First-principles data

Crystal, Symmetry, Functional, Result
KIrPtGe2, I-4m2, r2SCAN, Bader partial charge averaged over K sites 0.79 e; Bader partial charge averaged over Ir sites -0.60 e; Bader partial charge averaged over Pt sites -0.68 e; Bader partial charge averaged over Ge sites 0.25 e
Zn2NpO2(PO4)2, C2/m, r2SCAN+U, Bader partial charge averaged over Zn sites 1.46 e; Bader partial charge averaged over Np sites 3.00 e; Bader partial charge averaged over P sites 3.89 e; Bader partial charge averaged over O sites -1.37 e
C18H18O, P2_1, r2SCAN+rVV10, Bader partial charge averaged over C sites 0.02 e; Bader partial charge averaged over H sites 0.04 e; Bader partial charge averaged over O sites -1.20 e
YSc2Zn3, P4/mmm, r2SCAN, Bader partial charge averaged over Y sites 1.46 e; Bader partial charge averaged over Sc sites 1.45 e; Bader partial charge averaged over Zn sites -1.45 e
cubic K2SnBr6, -, r2SCAN+rVV10, Bader partial charge averaged over K sites 0.89 e; Bader partial charge averaged over Sn sites 1.80 e; Bader partial charge averaged over Br sites -0.60 e
Y3Mg3RhPt2, P-62m, r2SCAN, Bader partial charge averaged over Y sites 1.65 e; Bader partial charge averaged over Mg sites 1.41 e; Bader partial charge averaged over Rh sites -3.54 e; Bader partial charge averaged over Pt sites -2.82 e
Ac6BiO12, R-3, r2SCAN, Bader partial charge averaged over Bi sites 2.53 e; Bader partial charge averaged over Ac sites 2.27 e; Bader partial charge averaged over O sites -1.34 e
Rb2TcBr6, Fm-3m, r2SCAN+rVV10, Bader partial charge averaged over Rb sites 0.87 e; Bader partial charge averaged over Tc sites 1.43 e; Bader partial charge averaged over Br sites -0.53 e
Ba2InReO6, Fm-3m, r2SCAN, Bader partial charge averaged over Ba sites 1.59 e; Bader partial charge averaged over In sites 2.01 e; Bader partial charge averaged over Re sites 2.53 e; Bader partial charge averaged over O sites -1.29 e
LuAu3, Pmmn, r2SCAN, Bader partial charge averaged over Lu sites 1.82 e; Bader partial charge averaged over Au sites -0.61 e
La3Ag2Sn4, C2/m, r2SCAN, Bader partial charge averaged over La sites 1.42 e; Bader partial charge averaged over Ag sites -0.54 e; Bader partial charge averaged over Sn sites -0.79 e
Hf3Mn2Ga4, C2/m, r2SCAN, Bader partial charge averaged over Hf sites 1.27 e; Bader partial charge averaged over Mn sites -0.15 e; Bader partial charge averaged over Ga sites -0.87 e
Ba7CuFe6F34, C2/m, r2SCAN+U, Bader partial charge averaged over Ba sites 1.76 e; Bader partial charge averaged over Cu sites 1.45 e; Bader partial charge averaged over Fe sites 2.14 e; Bader partial charge averaged over F sites -0.78 e
C8H7O2RbTe, P2_1/c, r2SCAN+rVV10, Bader partial charge averaged over Rb sites 0.86 e; Bader partial charge averaged over H sites 0.06 e; Bader partial charge averaged over C sites 0.17 e; Bader partial charge averaged over O sites -1.21 e; Bader partial charge averaged over Te sites -0.27 e
La4AuSe2S, P2/m, r2SCAN+rVV10, Bader partial charge averaged over La sites 1.57 e; Bader partial charge averaged over Au sites -1.82 e; Bader partial charge averaged over Se sites -1.47 e; Bader partial charge averaged over S sites -1.55 e
Pd4Cu4Zn, I4/mmm, r2SCAN, Bader partial charge averaged over Pd sites -0.28 e; Bader partial charge averaged over Cu sites 0.17 e; Bader partial charge averaged over Zn sites 0.44 e
LaMg3Ni8, R3m, r2SCAN, Bader partial charge averaged over La sites 1.14 e; Bader partial charge averaged over Mg sites 1.57 e; Bader partial charge averaged over Ni sites -0.73 e
CaAg2, Fd-3m, r2SCAN, Bader partial charge averaged over Ca sites 1.36 e; Bader partial charge averaged over Ag sites -0.68 e
Ba2InO3I, P4/nmm, r2SCAN+rVV10, Bader partial charge averaged over Ba sites 1.52 e; Bader partial charge averaged over In sites 1.83 e; Bader partial charge averaged over O sites -1.38 e; Bader partial charge averaged over I sites -0.72 e
LaAg3Cl6, R-3, r2SCAN+rVV10, Bader partial charge averaged over Ag sites 0.63 e; Bader partial charge averaged over La sites 2.10 e; Bader partial charge averaged over Cl sites -0.66 e
C6H7Cl2N, P21/c, r2SCAN+rVV10, Bader partial charge averaged over C sites 0.18 e; Bader partial charge averaged over H sites 0.19 e; Bader partial charge averaged over N sites -1.38 e; Bader partial charge averaged over Cl sites -0.52 e
Zr5TaN6, C2/m, r2SCAN, Bader partial charge averaged over Zr sites 1.97 e; Bader partial charge averaged over Ta sites 1.98 e; Bader partial charge averaged over N sites -1.97 e
Sc8CP3Se3, R-3m, r2SCAN, Bader partial charge averaged over Sc sites 1.61 e; Bader partial charge averaged over C sites -2.31 e; Bader partial charge averaged over P sites -2.02 e; Bader partial charge averaged over Se sites -1.52 e
Rb6Au2O, P2_1/c, r2SCAN, Bader partial charge averaged over Rb sites 0.65 e; Bader partial charge averaged over Au sites -1.14 e; Bader partial charge averaged over O sites -1.49 e